Compound, Space group, Theory, Result
Sr₂Pd₄SnAs₃, P4̄m2, r2SCAN meta-GGA, mean Bader charge on strontium atoms 1.43 e; mean Bader charge on palladium atoms -0.49 e; mean Bader charge on tin atoms 0.38 e; mean Bader charge on arsenic atoms -0.43 e
CaNiGa, P4/nmm, r2SCAN meta-GGA, mean Bader charge on calcium atoms 1.34 e; mean Bader charge on nickel atoms -0.60 e; mean Bader charge on gallium atoms -0.74 e
CrSb₃(PO₄)₆, R3, r2SCAN+U, mean Bader charge on chromium atoms 2.04 e; mean Bader charge on antimony atoms 3.31 e; mean Bader charge on phosphorus atoms 3.91 e; mean Bader charge on oxygen atoms -1.48 e
VMnIr₆, P4/mmm, r2SCAN meta-GGA, mean Bader charge on vanadium atoms 1.41 e; mean Bader charge on manganese atoms 1.03 e; mean Bader charge on iridium atoms -0.41 e
Ca₂Pd₃P, R3̄m, r2SCAN meta-GGA, mean Bader charge on calcium atoms 1.35 e; mean Bader charge on palladium atoms -0.67 e; mean Bader charge on phosphorus atoms -0.68 e
Ba2Cu2UTe5, C2/m, r2SCAN+rVV10, mean Bader charge on barium atoms 1.40 e; mean Bader charge on copper atoms 0.18 e; mean Bader charge on uranium atoms 1.75 e; mean Bader charge on tellurium atoms -0.98 e
AgGa₆, P4/mmm, r2SCAN meta-GGA, mean Bader charge on silver atoms -0.25 e; mean Bader charge on gallium atoms 0.04 e
Ag3Au8In2, Cmmm, r2SCAN meta-GGA, mean Bader charge on silver atoms 0.22 e; mean Bader charge on gold atoms -0.31 e; mean Bader charge on indium atoms 0.89 e
C₁₈H₂₀Ag₂N₈, P1̄, r2SCAN+rVV10, mean Bader charge on silver atoms 0.45 e; mean Bader charge on carbon atoms 0.40 e; mean Bader charge on nitrogen atoms -1.39 e; mean Bader charge on hydrogen atoms 0.15 e
La₂Mg₅Ag₃, Cmc2₁, r2SCAN meta-GGA, mean Bader charge on lanthanum atoms 1.18 e; mean Bader charge on magnesium atoms 1.15 e; mean Bader charge on silver atoms -2.65 e
HgTiTeO₆, P3̄1c, r2SCAN meta-GGA, mean Bader charge on mercury atoms 1.26 e; mean Bader charge on titanium atoms 2.35 e; mean Bader charge on tellurium atoms 3.43 e; mean Bader charge on oxygen atoms -1.17 e
TaNb3Se8, Pm, r2SCAN+rVV10, mean Bader charge on tantalum atoms 1.67 e; mean Bader charge on niobium atoms 1.52 e; mean Bader charge on selenium atoms -0.78 e
Sr₂PtCu₃Sb₄, P4̄m2, r2SCAN meta-GGA, mean Bader charge on strontium atoms 1.43 e; mean Bader charge on platinum atoms -1.04 e; mean Bader charge on copper atoms -0.14 e; mean Bader charge on antimony atoms -0.35 e
MgTeO₃·6H₂O, R3, r2SCAN+rVV10, mean Bader charge on magnesium atoms 1.78 e; mean Bader charge on hydrogen atoms 0.64 e; mean Bader charge on tellurium atoms 2.31 e; mean Bader charge on oxygen atoms -1.31 e
La₃Ni₂Pt₂Ge₄, Immm, r2SCAN meta-GGA, mean Bader charge on lanthanum atoms 1.62 e; mean Bader charge on nickel atoms -0.35 e; mean Bader charge on platinum atoms -1.29 e; mean Bader charge on germanium atoms -0.40 e
Mo₇Cr, R3̄m, r2SCAN meta-GGA, mean Bader charge on molybdenum atoms -0.04 e; mean Bader charge on chromium atoms 0.30 e